First-principles data

reaction Ru(C2H5)Cp(CO)2* → Ru(C2H5)(CO)2* + (Cp)* on Ru(10-15) precovered with 8.9 CO per nm², 1.69 nm² cell by r²SCAN+rVV10//rev-vdW-DF2 (remark: the same calculation in rev-vdW-DF2 missed its lab check on clean surfaces' barriers; the barrier may be far too high, as the path may not begin at the reactant's lowest pose; any barrier to entering the layer is left out; DFT didn't follow the whole path) => transition-state energy referenced to the vapor-phase reactant -2.02 eV
HCOOH(ads) → CHOH(ads) + O(ads) on acetylacetonate-covered Ir(111) (3.1 ligands/nm²), 1.61 nm² cell, acac: acetylacetonate by r²SCAN+rVV10//rev-vdW-DF2 (remark: the same calculation in rev-vdW-DF2 missed its lab check on clean surfaces' barriers; the layer has a lower arrangement that the search missed; counts from the reactant's rearranged layer; the top may be too high, as its layer is in a higher form than the reactant's; the search may have missed a lower arrangement of the layer) => transition-state energy referenced to the vapor-phase reactant 0.82 eV